With PET-OMAD-S (machine-learned potential), we obtain for the (101) surface of Ba4SrZn5 (P4/mmm) (11.6 Å film) a surface energy of 0.55 J m-2.

With LDA, we obtain for a Ti substitutional on Sc (Ti<sub>Sc</sub>) (site 3 of 3) in triclinic ScInN<sub>2</sub> (P1) (1 in 6) a calculated widest band gap in the vicinity of the Fermi level of 1.702 eV and a calculated gap between the highest occupied and lowest unoccupied levels of 0.000 eV.

With TM, we obtain for the (110) surface of orthorhombic Mg<sub>8</sub>Au<sub>3</sub>Sn<sub>2</sub> (Cmmm) (7.6 Å film) (remark: doubtful: it includes the strain energy of another functional's geometry) a surface energy of 0.72 J m-2.

With LDA, we obtain for a neutral vacant In site (Va<sub>In</sub>) (10-fold site) in orthorhombic In<sub>5</sub>Al (Fmmm) (24-atom cell, In-rich) (remark: doubtful: it includes the strain energy of another functional's geometry) a defect formation enthalpy ΔH<sub>f</sub> of 0.54 eV.

With r2SCAN+SOC, we obtain for neutral antisite Te on the Mo sublattice (Te<sub>Mo</sub>) (site 2 of 3) in trigonal TaMo<sub>3</sub>Se<sub>7</sub>Te (P3m1) (36-atom cell, from the pure elements) (remark: doubtful: it includes the strain energy of another functional's geometry) a defect formation enthalpy ΔH<sub>f</sub> of 5.04 eV.

Calculations on the (001) surface of tetragonal YScN<sub>2</sub> (I4<sub>1</sub>/amd) (11.6 Å film) with r2SCAN yield an ionization potential (IP) of 3.36 eV.

With r2SCAN+SOC, we obtain for the (110) surface of cubic PdCuAl<sub>2</sub> (Fm-3m) (12.7 Å film) a work function of 4.79 eV.

Calculations on Bi substituting for Cu in chalcopyrite CuGaTe2 (I-42d) (1 in 8) with r2SCAN (remark: doubtful) yield a substitution energy of 3.02 eV.

With PBEsol, we obtain for a (001)-oriented slab of LaRuSn (about 10 Å thick (on the ordered crystal's own axes), with Lu for the outermost La) a calculated VBM–CBM gap of 0.00 eV.

With TM, we obtain for the (100) surface of Ag13In2 (P-1) (9.9 Å film) a calculated VBM–CBM gap of 0.00 eV.

Calculations on orthorhombic ScFe<sub>2</sub>SiC (Cmcm) with r2SCAN yield an elastic Debye temperature θ<sub>D</sub> of 599.7 K.

Calculations on neutral B in an interstitial position (B<sub>i</sub>) in tetragonal SrMg<sub>8</sub>Ir<sub>4</sub> (I4/mmm) (52-atom cell) with LAK (remark: doubtful: the cells may differ in a second way, such as a distortion that only some of them made, so their differences needn't come from the stated change) yield a DOS within ~0.4 eV of E<sub>F</sub> of 0.541 states/eV per atom.

With r2SCAN, we obtain for orthorhombic Nb<sub>2</sub>WMo<sub>3</sub> (Cmmm) a DOS within ~0.4 eV of E<sub>F</sub> of 0.520 states/eV per atom.

Calculations on As substituting for N in Zr6N (C2/m) (1 in 4) with PBEsol yield a DOS within ~0.4 eV of E<sub>F</sub> of 0.985 states/eV per atom.

Calculations on triclinic KAgReBrCl<sub>5</sub> (P1) with r2SCAN yield a ΔH<sub>f</sub> of -1.09 eV atom⁻¹.

With PBEsol, we obtain for a neutral Al self-interstitial (Al<sub>i</sub>) in rhombohedral TiAgAl<sub>3</sub> (R3m) (35-atom cell, from the pure elements) a defect formation enthalpy ΔH<sub>f</sub> of 2.51 eV.

With r2SCAN+D3(BJ), we obtain for ZrCl2Br2 (P2/c) an average distance from Zr to its 6 nearest neighbors of 2.548 Å.

With HSE06, we obtain for a (100)-oriented slab of MgScHf (about 8 Å thick, with Zn for the outermost Mg) a work function of 3.47 eV.

Calculations on the (100) surface of monoclinic Sb<sub>6</sub>S<sub>2</sub>Te<sub>7</sub> (C2/m) (8.3 Å film) with HSE12 yield an electron affinity χ of 3.80 eV.

With MACE-MPA-0 (machine-learned potential), we obtain for trigonal BaLaPd<sub>2</sub>Sb<sub>2</sub> (P-3m1) (remark: without LO-TO splitting) an ω<sub>max</sub>(Γ) of 154 cm-1.

With PBEsol, we obtain for the (101) surface of tetragonal ZrW<sub>4</sub>Mo<sub>5</sub> (P4/mmm) (9.3 Å film) a calculated VBM–CBM gap of 0.00 eV.

Calculations on a Cl substitutional on As (Cl<sub>As</sub>) in SC16 GaAs (1 in 16) with rev-vdW-DF2 yield a calculated gap between the highest occupied and lowest unoccupied levels of 0.066 eV.

Calculations on Cu substituting for Cd (site 1 of 2) in BeCd3Te4 (I-42m) (1 in 15) with r2SCAN (remark: doubtful: the moment doesn't fit the electron count, so bands are partly filled on this k-mesh) yield a total spin magnetic moment of the cell of 0.740 μ_B and a largest atomic spin magnetic moment of 0.167 μ_B.

Calculations on monoclinic V<sub>2</sub>Mo<sub>2</sub>S<sub>4</sub>Te<sub>3</sub>Se (Pm) with vdW-DF-cx yield a calculated VBM–CBM gap of 0.00 eV.